{"compound": "zinc-blende InP", "space_group": "F-43m", "system": "As on In's site, charge +1, spin 1/2, about Td symmetry, nucleus: In with 4 P at 2.55 to 2.61 Å, 2.61 Å from the atom with the most spin, mean of 12 alike", "method": "r2SCAN on HSE06 geometries", "remark": "the isotropic part lacks core polarization; in a test radical the isotropic part was over 25% off the all-electron value", "¹¹⁵In isotropic hyperfine constant [MHz]": -13.8, "anisotropic ¹¹⁵In hyperfine interaction constant b (A∥ = a + 2b) [MHz]": 1.28}
{"compound": "bixbyite In₂O₃", "space_group": "Ia3̄, cubic", "system": "(Ti_In–Oᵢ) defect complex, charge +2, spin 1/2, on the In site with 6 O at a mean 2.19 Å, about C1 symmetry, nucleus: In with 6 O at 2.08 to 2.29 Å, 3.21 Å from the atom with the most spin", "method": "PBEsol on HSE06 geometries", "remark": "the isotropic part lacks core polarization", "¹¹⁵In isotropic hyperfine constant [MHz]": -20.0, "anisotropic ¹¹⁵In hyperfine interaction constant b (A∥ = a + 2b) [MHz]": -0.37}